crystal & symmetry & functional & remark & mean electron effective mass [m_e] \\
\hline
La$_3$Y$_3$TaNbO$_{14}$ & P1 & r2SCAN & doubtful & 1.63 \\